We ran r²SCAN molecular dynamics on one impact of a neutral 25 eV H atom on restructured a-Si3N4 with NH2 and NH (incident along the normal, aimed at a point 0.1 Å from the highest Si atom, on a line that passes 0.60 Å from H 0.7 Å above the top and 0.66 Å from N at the top, slab at 0 K, depths below the host's highest atom, negative above it) (remark: one trajectory, not a mean; a learned potential made the glass) and found that its instantaneous depth of the bombarding particle 22.2 fs into the trajectory is -0.69 Å.
When one impact of a neutral 25 eV Kr atom on bare Mo(110) slab (incident along the normal, on a line that passes 0.87 Å from Mo at the top and 0.84 Å from Mo 2.1 Å below the top, slab at 0 K, depths below the host's highest atom, negative above it) is calculated with r²SCAN molecular dynamics (remark: one trajectory, not a mean), the instantaneous depth of the bombarding particle 1.3 fs into the trajectory is -4.25 Å, the instantaneous depth of the bombarding particle 9.8 fs into the trajectory is -3.60 Å, the instantaneous depth of the bombarding particle 18.4 fs into the trajectory is -2.95 Å, the instantaneous depth of the bombarding particle 27 fs into the trajectory is -2.30 Å, the instantaneous depth of the bombarding particle 36.1 fs into the trajectory is -1.66 Å and the instantaneous depth of the bombarding particle 43 fs into the trajectory is -1.30 Å.